Computed values

crystal & case & method & remark & result \\
\hline
AlMe2Cl adsorbed on amorphous SiO2 with 4.1 Si-CH3 per nm² & molecular adsorption, coverage 0.69 nm⁻² & r²SCAN+rVV10 & not checked against measurements; one small patch, and a learned potential made the glass & E_ads (vs. ½ [AlMe2Cl]2) -0.27 eV \\
AlCl3 adsorbed on fluorinated monoclinic HfO2(001) with 7.6 bridging F per nm² & molecular adsorption, coverage 0.95 nm⁻² & rev-vdW-DF2//r²SCAN+rVV10 & not checked against measurements; one of several forms of this termination; the surface is metastable, as it has a lower form & E(adsorbate/surface) − E(surface) − ½E(Al2Cl6) -1.39 eV \\